{"formula": "Sn2CGe", "sg": "P-4m2", "xc": "GGA-PBEsol", "DOS within ~0.4 eV of E_F [states/eV per atom]": 0.198}